DFT results

GGA-PBE run on rhombohedral Ba2Mg17 (R-3m) finished: density = 2.25 g/cm³, energy above competing phases = -17 meV/atom, cohesive energy = 1.61 eV/atom, states at Fermi level = 0.55 per eV per atom